DFT results

At the DFT (r2SCAN) level, a (10-10) slab of Li2NbH6 [#189] shows a surface energy of 0.4 J/m2. At the DFT (r2SCAN) level, a (100) slab of LiCaAs [#62] shows a surface energy of 0.9 J/m2. At the DFT (r2SCAN) level, a (121) slab of Pd6Au5Ge [#71] shows a surface energy of 1.4 J/m2. According to r2SCAN+rVV10, a (101) slab of Cu2Al2Te3S [#5] has a surface energy of 0.6 J/m2. According to r2SCAN+U, a (01-15) slab of Ba3NiO4 [#148] (remark: perhaps lowered by a distortion) has a surface energy of 0.7 J/m2. At the DFT (LDA) level, a (21-32) slab of Zr5Al3N [#193] shows a surface energy of 2.1 J/m2. At the DFT (r2SCAN) level, a (0001) slab of ScNi5 [#191] shows a surface energy of 2.1 J/m2. According to DFT (r2SCAN), a (100) slab of FeAlTiO5 [#36] has a surface energy of 1.1 J/m2. At the r2SCAN+rVV10 level, a (100) slab of Cd2ZnSe3 [#44] shows a surface energy of 0.5 J/m2. According to DFT (r2SCAN), a (10-11) slab of Y2Fe5Ni3B2 [#183] has a surface energy of 2.2 J/m2. According to DFT (r2SCAN), a (221) slab of TaOs3 [#221] has a surface energy of 3.1 J/m2. At the r2SCAN+rVV10 level, a (10-10) slab of NiAgBi2 [#164] (non-spin-polarized) shows a surface energy of 0.8 J/m2.